At the DFT-PBEsol level, MnPtZn2 intermetallic (P4/mmm) (2.5 GPa) shows a net moment of 0.85 μB per atom.